Simulation summary

* Ta₂Nb₂SeS₁₁ in No. 6: PET-OMat-S (machine-learned potential) (remark: doubtful: it includes the strain energy of another functional's geometry) mixing energy relative to Ta₄SeS₁₁ and Nb₄SeS₁₁ in the Pm structure 0.747 meV atom⁻¹